| compound | symmetry | case | method | remark | result |
|---|---|---|---|---|---|
| Mg2CuGeO4 | No. 8 | [001] axis strained uniaxially by -0.75% | DFT-LDA | - | N(E) within ~0.2 eV of E_F 0.316 states/eV per atom |
| TaMoSe4 | Pm | - | DFT-LDA | - | N(E) within ~0.2 eV of E_F 0.553 states/eV per atom |
| Nb4CN3 | No. 65 | - | DFT-LDA | - | N(E) within ~0.2 eV of E_F 0.408 states/eV per atom |
| TaMoS4 | P-6m2 | +1.5% biaxial strain in the (0001) plane | DFT (PBE) | - | N(E) within ~0.2 eV of E_F 0.398 states/eV per atom |
| TlGaSSe | P4/mmm | - | r2SCAN meta-GGA | - | N(E) within ~0.2 eV of E_F 0.418 states/eV per atom; average band velocity magnitude at E_F 8.729 10⁵ m/s |
| TiTaSi4 | No. 38 | - | DFT (PBE) | - | N(E) within ~0.2 eV of E_F 0.427 states/eV per atom |
| B4N3P | No. 25 | [010] axis strained uniaxially by +2.4% | DFT (PBEsol) | - | N(E) within ~0.2 eV of E_F 0.014 states/eV per atom; strain energy per atom 7.650 meV/atom; tension-positive uniaxial stress 14.06 GPa |
| RuTiS4 | No. 65 | under 2.5 GPa pressure | DFT (PBEsol) | - | N(E) within ~0.2 eV of E_F 0.605 states/eV per atom |
| MgCrF4 | No. 65 | - | DFT (PBE) | doubtful | N(E) within ~0.2 eV of E_F 0.394 states/eV per atom; maximum site-projected spin moment 3.148 μB |
| MnWAl2 | No. 123 | in the MnFeAl2 lattice | DFT (PBEsol) | - | N(E) within ~0.2 eV of E_F 0.970 states/eV per atom; average band velocity magnitude at E_F 3.632 10⁵ m/s; spin polarization near E_F -30.41 %; maximum site-projected spin moment 2.093 μB |
| LaGa2 | No. 191 | - | PBE+D3 | doubtful | N(E) within ~0.2 eV of E_F 0.499 states/eV per atom; average band velocity magnitude at E_F 5.139 10⁵ m/s |
| epsilon-TiH2 | I4/mmm | +1.6% biaxial strain in the (001) plane, other dimensions held | DFT (PBEsol) | - | N(E) within ~0.2 eV of E_F 0.351 states/eV per atom; average band velocity magnitude at E_F 2.670 10⁵ m/s; strain energy per atom 3.354 meV/atom; mean in-plane stress σ_∥ (positive = tensile) 5.252 GPa |
| CuZnSe2 | No. 160 | (0001) in-plane biaxial strain of +2% | DFT-LDA | - | N(E) within ~0.2 eV of E_F 0.526 states/eV per atom; average band velocity magnitude at E_F 4.318 10⁵ m/s |
| WTaS3Te | - | 2D form | r2SCAN meta-GGA | - | N(E) within ~0.2 eV of E_F 0.358 states/eV per atom |
| In | Im-3m | - | WC+SOC | - | N(E) within ~0.2 eV of E_F 0.452 states/eV per atom; average band velocity magnitude at E_F 15.14 10⁵ m/s |
| Li2CdPb | No. 187 | - | DFT-LDA | - | N(E) within ~0.2 eV of E_F 0.464 states/eV per atom; average band velocity magnitude at E_F 8.610 10⁵ m/s |